First-principles data

Within HSE06, the Li2Nb2Se3S (11-20) surface (space group #156) (thickness t = 5.2 Å) is found to have a calculated direct band gap of 0.701 eV.
Within PET-OMAD-S+D3(BJ) (machine-learned potential), a 2D sheet of BiSbSe2Te (space group #160) (2 monolayers) is found to have a cleavage energy Ecl of 0.7 J/m².
Iron on the nickel site (FeNi) (12-fold site) in ordered Ni2Ge0.5Si0.5 (space group #99) (on 1 of 16 sublattice sites) was studied in HSE06, where its N(E) within ~0.4 eV of EF equals 0.228 states/eV per atom.
Within r²SCAN, the (11-20) surface of SrMgAuAg (space group R3m) (14.0 Å film) is found to have a N(E) within ~0.2 eV of EF of 0.440 states/eV per atom.
Within HSE06, bromine on the oxygen site (BrO) (3-fold site) in ZnWO4 (space group #13) (on 1 of 16 sublattice sites) is found to have a calculated largest energy gap near the Fermi level of 2.507 eV, a calculated occupied-unoccupied gap of 1.471 eV, a net μ_spin per cell of 1 Bohr magnetons and a maximum local spin moment of 0.439 Bohr magnetons.
Within r2SCAN+SOC, the YPd3Au4 (100) surface (space group #71) (thickness t = 9.9 Å) is found to have a N(E) within ~0.2 eV of EF of 0.358 states/eV per atom.
Within HSE06, PbSnSSe (space group #8) is found to have a calculated bandgap of 0.5 eV.
the Ba2In2Bi2P (010) surface (space group #12) (thickness t = 8.6 Å) was studied in GGA-PBEsol, where its work function φ equals 3.9 eV.
Within GGA-PBEsol, TiFeP (space group #189) is found to have an average volume per atom of 12 A^3/atom.
Within PBEsol+D3, the InGa4Bi (11-20) surface (space group #191) (thickness t = 9.5 Å) (remark: doubtful) is found to have a N(E) within ~0.2 eV of EF of 0.377 states/eV per atom.
Within r2SCAN+rVV10, the FePd6Zn5 (100) surface (space group #12) (thickness t = 13.0 Å) is found to have a net magnetic moment μ of 0.3 Bohr magnetons per atom.
Within r2SCAN+SOC, a neutral yttrium antisite on the silver site (YAg) in YAgAl (space group #187) (36-atom cell, chemical potentials of the pure elements) (remark: doubtful: it includes the strain energy of another functional's geometry) is found to have an E_f of 1.7 eV.